Simulation summary

PBE predicts that CdZn2Sn3S3Se3 (space group P31m) has an electron band mass of 0.40 m_e. r²SCAN predicts that Ga2TeSe (space group P3m1) has an electron band mass of 0.14 m_e. RPBE gives ordered In1.5Ga0.5O3 (space group R3) (+1.5% biaxial strain in the (0001) plane) an electron band mass of 0.16 m_e. PBEsol gives Na2SbNbO6 (space group P4/mmm) an electron band mass of 0.26 m_e. PBE gives ordered Ga1.5Al0.5O3 (space group Cm) (+0.5% biaxial strain in the (100) plane) an electron band mass of 0.26 m_e. LDA gives geikielite (magnesium titanate) (at 2.5 GPa) (remark: doubtful) an electron band mass of 3.47 m_e. PBE predicts that marcasite-type FeP2 (space group Pnnm) has an electron band mass of 1.31 m_e. PBE predicts that K3SbTe4 (space group R3c) (-2.4% uniaxial strain along [11-20], other dimensions held) has an electron band mass of 0.44 m_e. r2SCAN+rVV10 predicts that lanthanum lutetium aluminum oxide (LaLuAl2O6) (space group I-42m) (+2% uniaxial strain along [110]) has an electron band mass of 0.72 m_e. optB88-vdW predicts that barium tin titanium oxide (Ba2SnTiO6) (space group P4/mmm) (+1.5% shear strain between [100] and [001]) has an electron band mass of 0.37 m_e. PBE+D3(BJ) predicts that ordered WSe1.5Te0.5 (space group P3m1) has an electron band mass of 0.45 m_e. r2SCAN+D3(BJ) predicts that ordered WSe1.25Te0.75 (space group Pm) (remark: doubtful) has an electron band mass of 0.50 m_e.